Simulation summary

With optB88-vdW//rev-vdW-DF2, we obtain for the reaction Hf(CH3O)(MeCp)2(CH3)* + H* → Hf(CH3O)(MeCp)2* + CH4* on Hf/N-terminated HfN(100) (remark: this method puts whole depositions too far uphill) a reaction energy at infinite separation of the adsorbed species of 0.16 eV.

Calculations on the elementary step CH<sub>3</sub>CH<sub>2</sub>OH* → CH<sub>2</sub>CH<sub>2</sub>OH* + H* on the Ru(0001) surface precovered by 3.1 Me-amd nm⁻² (1.59 nm² cell, Me-amd: N,N'-dimethylacetamidinate) with r2SCAN+rVV10//rev-vdW-DF2 (remark: not checked against measurements) yield a reaction energy at infinite separation of the adsorbed species of 0.29 eV.